| crystal | system | theory | remark | result |
|---|---|---|---|---|
| 4 layers of GaS stacked AbbA CaaC AbbA BccB (anion sites in capitals) | stacking written from the bottom layer up, anion sites capitalized | r2SCAN+rVV10 | not checked against measurements | mean on-site electrostatic potential of layer 2 with respect to that of layer 1 (layers labeled from the bottom) 17.4 mV; electron transfer into layer 2 from the underlying layer 1 -0.55 ×10¹² cm⁻²; mean on-site electrostatic potential of layer 3 with respect to that of layer 2 (layers labeled from the bottom) -11.0 mV; electron transfer into layer 3 from the underlying layer 2 0.53 ×10¹² cm⁻²; mean on-site electrostatic potential of layer 4 with respect to that of layer 3 (layers labeled from the bottom) -16.8 mV; electron transfer into layer 4 from the underlying layer 3 0.54 ×10¹² cm⁻² |
| WSe₂ multilayer of 6 layers stacked AbA CaC AbA BcB CaC AbA | stacking written from the bottom layer up, anion sites capitalized | rev-vdW-DF2 with spin-orbit coupling | not checked against measurements | mean on-site electrostatic potential of layer 2 with respect to that of layer 1 (layers labeled from the bottom) 60.0 mV; mean on-site electrostatic potential of layer 3 with respect to that of layer 2 (layers labeled from the bottom) -51.5 mV; mean on-site electrostatic potential of layer 4 with respect to that of layer 3 (layers labeled from the bottom) -53.0 mV; mean on-site electrostatic potential of layer 5 with respect to that of layer 4 (layers labeled from the bottom) -53.2 mV; mean on-site electrostatic potential of layer 6 with respect to that of layer 5 (layers labeled from the bottom) -61.5 mV |
| 4-layer GaSe stack with AbbA BccB AbbA BaaB stacking | stacking written from the bottom layer up, anion sites capitalized | LDA | not checked against measurements | mean on-site electrostatic potential of layer 2 with respect to that of layer 1 (layers labeled from the bottom) -23.1 mV; mean on-site electrostatic potential of layer 3 with respect to that of layer 2 (layers labeled from the bottom) 32.9 mV; mean on-site electrostatic potential of layer 4 with respect to that of layer 3 (layers labeled from the bottom) -11.2 mV |